First-principles data

Q: What does TM give for the (110) surface of cubic SrAgBi intermetallic (F-43m) (5.0 Å thick layer) (remark: doubtful: it includes the strain energy of another functional's geometry)?
A: The specific surface energy is 0.7 J/m2.

Task: estimate the GGA-PBEsol result for the (010) surface of FrZnI3 (Cmc21) (22.1 Å film).
Answer: specific surface energy 0.1 J/m2

Task: estimate the GGA-PBEsol result for a neutral C vacancy in Zr3TaC2N2 (R-3m) (32-atom cell, from the pure elements).
Answer: defect formation enthalpy ΔH<sub>f</sub> 1.2 eV

Task: estimate the EAM (force field) result for rhombohedral Co<sub>2</sub>NiAl<sub>4</sub> intermetallic (R3m).
Answer: frequency of the lowest Γ-point optical mode (negative values denote imaginary frequencies) 84.04 cm⁻¹

Q: What does HSE give for the (100) surface of AgInGeO4 (I-4) (13.5 Å film)?
A: The calculated band-gap energy is 2.2 eV.

Task: estimate the r²SCAN result for the (10-10) surface of hexagonal UIrAl intermetallic (P-62m) (11.8 Å thick layer).
Answer: magnetic moment 0.8 μB per atom

Q: What does GGA-PBEsol give for Zr2N2O (C2/m)?
A: The formation energy is -2.2 eV/atom.

Task: estimate the OFR2 result for cubic iron nickel rhodium sulfide FeNiRh<sub>4</sub>S<sub>8</sub> (F-43m).
Answer: power reflection coefficient at 589 nm 48.10 %, refractive index n (λ = 589 nm) 3.419, Im(ñ) at 589 nm 2.612, refractive index n (λ = 193 nm) 1.610 and Im(ñ) at 193 nm 1.665

Q: What does v2-sregTM give for BaCaIr2N2 (P-4m2)?
A: The electronic density of states near the Fermi level (within about 0.4 eV) is 0.331 states/eV per atom.

Task: estimate the BLYP result for tetragonal vanadium gallium lead silicide V<sub>8</sub>Ga<sub>2</sub>PbSi (I4/mmm).
Answer: electronic density of states near the Fermi level (within about 0.4 eV) 0.785 states/eV per atom

Task: estimate the BEEF-vdW result for cubic nickel copper telluride NiCuTe (F-43m).
Answer: electronic density of states near the Fermi level (within about 0.4 eV) 0.526 states/eV per atom

Q: What does PET-MAD-S 1.6 (machine-learned potential) give for a (010)-oriented monoclinic As1 Ba1 Sb1 surface (P2<sub>1</sub>/m) (6.4 Å thick layer)?
A: The specific surface energy is 0.6 J/m2.